Within r²SCAN+rVV10, a P atom (in ClP; bonded to Cl, and to O and 2 Ru of the surface) of reacted PCl3 (split into ClP (on O and Ru) and 2 × Cl (on Ru)) on Ru(0001) slab with an ordered (2×2) overlayer of O adatoms in threefold hcp positions (¼ monolayer) (surface coverage 0.99 nm⁻²) (remark: other products may be lower) is found to have a bond length P-Cl of 2.04 Å, a bond length P-O (to the surface) of 1.56 Å, a shortest bond length P-Ru (to the surface) of 2.29 Å, a longest bond length P-Ru (to the surface) of 2.30 Å and a height above the adsorbate-free surface's top heavy atom of 0.6 Å.
Within r²SCAN+rVV10, a P atom (in ClP; bonded to Cl, and to 3 Ir of the surface) of reacted PCl3 (split into ClP (on Ir) and 2 × Cl (on Ir)) on clean Ir(111) surface (surface coverage 0.98 nm⁻²) (remark: other products may be lower) is found to have a bond length P-Cl of 2.03 Å, a shortest bond length P-Ir (to the surface) of 2.23 Å, a longest bond length P-Ir (to the surface) of 2.24 Å and a height above the adsorbate-free surface's top heavy atom of 1.6 Å.